Computed values

* Mo2Ta3Zr6C9 (No. 107), NSP calculation: r²SCAN calculated bandgap 0.00 eV
* RuThC6 (No. 191): r2SCAN+rVV10 (remark: the magnetic order is undecided) largest site-resolved magnetic moment 0.52 Bohr magnetons, μ0M 0.07 T, magnitude of the spin polarization at the Fermi level 41 %, energy of the lowest non-ferromagnetic order relative to the ferromagnetic state 0.4 meV per magnetic atom
* BeCN2 (No. 119): PBEsol, harmonic lowest zone-centre optic phonon wavenumber calculated with PBEsol (negative when imaginary) 358 cm⁻¹, ω_max(Γ) (PBEsol, no NAC) 2128 cm⁻¹, PBEsol-calculated frequency of the lowest-lying cell-doubling phonon (negative for an unstable mode) 61 cm⁻¹, GGA-PBEsol frequency of the leading phonon instability (negative, 0 if absent) 0 cm⁻¹, maximum lattice vibrational frequency at the PBEsol level 2280 cm⁻¹, centroid of the PBEsol phonon density of states 692 cm⁻¹
* HgNd (No. 221): r²SCAN (remark: 4f moments left out) largest site-resolved magnetic moment 0.23 Bohr magnetons, μ0M 0.10 T, magnitude of the spin polarization at the Fermi level 48 %, energy of the lowest non-ferromagnetic order relative to the ferromagnetic state 24 meV per magnetic atom
* BeHg3Te2Cl4 (No. 9): HSE calculated bandgap 3.42 eV
* SnGeTe2 (Pmn21): rev-vdW-DF2 calculated bandgap 0.00 eV
* SnCsCl3 (No. 148): GGA-PBE E_f -1.48 eV/atom
* OsNiNaO4 (No. 13): r2SCAN+U density 6.49 g/cm³